Computed values

| crystal | symmetry | case | theory | remark | result |
|---|---|---|---|---|---|
| ordered ZrPtSe₂.₅Te₁.₅ | #156 | +2.4% biaxial strain in the (0001) plane, other dimensions held | TASK | - | density of states within about 0.4 eV of the Fermi energy 0.269 states/eV per atom |
| In₂B₄PSb₅ | #156 | +1.5% biaxial strain in the (0001) plane, other dimensions held | HLE17 | - | density of states within about 0.4 eV of the Fermi energy 0.344 states/eV per atom |
| Al₆MnLa | #123 | spins alternating (100) planes | DFT (r2SCAN) | - | density of states within about 0.4 eV of the Fermi energy 0.419 states/eV per atom; max. atomic spin moment ms 2.939 Bohr magnetons; energy relative to the FM-initialized state 93.45 meV per Mn atom |
| Sn₆Se₅ | #12 | - | hybrid DFT (HSE06) | - | density of states within about 0.4 eV of the Fermi energy 0.271 states/eV per atom |
| Pd10SeS7 | P1 | +2% uniaxial strain along [010], other dimensions held | hybrid DFT (HSE06) | - | density of states within about 0.4 eV of the Fermi energy 0.327 states/eV per atom |
| BiCu₆SbSe₈ | #38 | +1.2% biaxial strain in the (001) plane | DFT (r2SCAN) | doubtful: the average over energy may be far from the value at the Fermi level itself, and can even change the other way | density of states within about 0.4 eV of the Fermi energy 0.553 states/eV per atom |
| Al₂In₄N₃As₃ | #156 | at 3 GPa | r2SCAN+D4 | - | density of states within about 0.4 eV of the Fermi energy 0.100 states/eV per atom |
| Ni₄PtPd₂Fe | #47 | - | DFT (r2SCAN) | - | density of states within about 0.4 eV of the Fermi energy 0.911 states/eV per atom; spin polarisation near the Fermi level -64.11 %; max. atomic spin moment ms 3.317 Bohr magnetons |
| TiTa₂Si₂C₅ | #156 | P3m1 order with 30% unlike pairs | hybrid DFT (HSE06) | - | density of states within about 0.4 eV of the Fermi energy 0.191 states/eV per atom |
| Sb3AsS3 | R-3m | - | r2SCAN+D3(BJ) | - | density of states within about 0.4 eV of the Fermi energy 0.090 states/eV per atom |
| Ca2Co2Cu | Immm | spins parallel | hybrid DFT (HSE06) | doubtful: the run may have ended in a false, metastable or unconverged electronic or spin state | density of states within about 0.4 eV of the Fermi energy 0.423 states/eV per atom; spin polarisation near the Fermi level -34.17 %; max. atomic spin moment ms 1.733 Bohr magnetons |
| NbAlHfN₃ | #156 | - | TASK | - | density of states within about 0.4 eV of the Fermi energy 0.174 states/eV per atom |
| Co₈Ta | #139 | spins ferromagnetic | hybrid DFT (HSE06) | - | density of states within about 0.4 eV of the Fermi energy 0.392 states/eV per atom; spin polarisation near the Fermi level -10.13 %; max. atomic spin moment ms 1.892 Bohr magnetons |
| TaTiRuO₆ | #102 | -0.5% biaxial strain in the (001) plane | BEEF-vdW | - | density of states within about 0.4 eV of the Fermi energy 0.322 states/eV per atom; spin polarisation near the Fermi level -70.26 %; max. atomic spin moment ms 0.777 Bohr magnetons |
| Al₄AuCuHf₆ | #139 | - | r2SCAN+rVV10 | - | density of states within about 0.4 eV of the Fermi energy 0.652 states/eV per atom |
| SnAu₂Sb | #123 | - | DFT (LDA) | doubtful: the k-mesh, or the interpolation on it, may be too coarse | density of states within about 0.4 eV of the Fermi energy 0.443 states/eV per atom |
| Zr₅Ge₃ | #193 | +1% biaxial strain in the (0001) plane | DFT (r2SCAN) | - | density of states within about 0.4 eV of the Fermi energy 0.489 states/eV per atom; energy relative to the unstrained structure 3.838 meV atom⁻¹; mean in-plane stress σ∥ (positive = tensile) 3.124 GPa |
| Au₂Pt₇Cu₅W₂ | #121 | on the lattice of W2Cu5Pt7Ni2 | DFT (PBEsol) | - | density of states within about 0.4 eV of the Fermi energy 0.600 states/eV per atom |
| Cu2PbSeS2 | Cc | on the lattice of Cu2GeSeS2 | AM05 | - | density of states within about 0.4 eV of the Fermi energy 0.413 states/eV per atom |
| In₂TaO₄ | #74 | - | DFT (r2SCAN) | - | density of states within about 0.4 eV of the Fermi energy 0.162 states/eV per atom |
| Ni₁₃Pd₃ | #187 | - | DFT (r2SCAN) | - | density of states within about 0.4 eV of the Fermi energy 1.135 states/eV per atom; spin polarisation near the Fermi level -75.20 %; max. atomic spin moment ms 0.872 Bohr magnetons |
| MoHf₁₁ | #71 | - | DFT (LDA) | - | density of states within about 0.4 eV of the Fermi energy 1.213 states/eV per atom |
| Zn₂Au₂Ba₃P₄ | #164 | -2% biaxial strain in the (0001) plane | DFT (PBEsol) | - | density of states within about 0.4 eV of the Fermi energy 0.221 states/eV per atom; mean in-plane stress σ∥ (positive = tensile) -2.402 GPa |
| Bi₃In₃Se₇S | #160 | - | hybrid DFT (HSE06) | - | density of states within about 0.4 eV of the Fermi energy 0.211 states/eV per atom |